First-principles data

According to HSE06 hybrid DFT, orthorhombic Sr2Np2N5 (Ima2) has a calculated smallest direct band-gap energy Eg,dir of 1.80 eV.
According to HSE06 hybrid DFT, triclinic Pr6RuBr10 (P-1) (remark: 4f levels left out) has a calculated smallest direct band-gap energy Eg,dir of 0.66 eV.